When a wurtzite-phase GaN (0001) layer between two grounded N-terminated ZrN (111) contacts (8 cation planes thick, rock-salt ZrN strained to fit the film, abrupt single-domain model, at the interface that the polarization points away from) is calculated with r²SCAN+rVV10 (remark: not checked against measurements), the surface density of atomic contacts between the film's nitrogen and the electrode's nitrogen is 11.4 per nm², the nearest film nitrogen to electrode nitrogen distance is 1.50 Å and the ⟨d⟩ of N(film)–N(electrode) contacts is 1.50 Å. When (0001)-oriented wurtzite-type Al0.67Sc0.33N between N-terminated WN(0001) electrodes at zero bias (8 cation planes thick, ordered alloy with zigzag chains of the rarer cation, NiAs-type WN strained to fit the film, abrupt single-domain model, at the interface that the polarization points away from) is calculated with r²SCAN+rVV10 (remark: not checked against measurements; an electrode reconstructed), the surface density of atomic contacts between the film's nitrogen and the electrode's nitrogen is 7.2 per nm², the nearest film nitrogen to electrode nitrogen distance is 1.43 Å, the ⟨d⟩ of N(film)–N(electrode) contacts is 1.43 Å, the areal density of Sc(film)–N(electrode) contacts is 3.6 per nm², the minimum distance between Sc in the film and N in the electrode is 2.16 Å and the average length of interfacial contacts between Sc atoms of the film and N atoms of the electrode is 2.16 Å.